DFT results

B3RbS5 (P1, no. 1) by r²SCAN-L => electron effective mass m* 1.23 m_e
AsLiMgO4 (I-4, no. 82) by PBEsol => electron effective mass m* 0.50 m_e
CdHgS4Zn2 (Pm, no. 6) by PBEsol => ΔE_f -0.6 eV/atom
C5H10N10O2 (P-1, no. 2) by r²SCAN+D3(BJ) (remark: doubtful: the cell isn't fully relaxed) => electron effective mass m* 6.22 m_e
Cr2Ga2La (I4/mmm, no. 139) by PBEsol => density 6.793 g cm⁻³, mean nearest-neighbour distance 2.682 Å, unit cell dimension a 3.981 Å, c 11.80 Å, average nearest-neighbor distance at the 8-coordinate La site 3.106 Å
cubic potassium hexabromotellurate (Fm-3m, no. 225), uniaxial strain ∥ [001]: -3%, transverse dimensions constant by DD-PBE0 => calculated E_g^dir 3.606 eV
Bi2Ge2S5 (P-3m1, no. 164), ε_biax = +2.4% in the (0001) plane by rev-vdW-DF2 => atomic volume 24 Å³ per atom
Pb5S2SeTe2 (I4mm, no. 107), ε_biax = +3% in the (110) plane, all other strains zero by MACE-MPA-0 (machine-learned potential) => energy difference ΔE with respect to the unstrained lattice 12.41 meV per atom, mean biaxial stress (tension positive) 1.929 GPa
Mg2SiGeO6 (P1), -1.5% uniaxial strain along [001] by r2SCAN => atomic volume 11 Å³ per atom
Au3AlSbBi (P21/m) by HSE06 => mean density of states in a window of roughly ±0.4 eV centred on E_F 0.284 states/eV per atom
GeMn3 (Pm-3n, no. 223) by LDA (VWN) (remark: doubtful) => total magnetic moment per atom 0.4 Bohr magnetons per atom [measured: GeMn3 (D0_22, I4/mmm): saturation moment per atom 0.23 μB (298 K, composition Mn3.4Ge)]
Al2Cu3Nb2Rh (P3m1, no. 156) by PET-OMat-S (machine-learned potential) => ΔE_f -0.2 eV/atom